HSE run on Cd4 Hg1 Se5 Te1 Zn1 (Cm, no. 8) finished: alloy formation enthalpy from the Cm parent compounds Cd₄Zn₂Se₅Te and Cd₄Hg₂Se₅Te = 4.067 meV/atom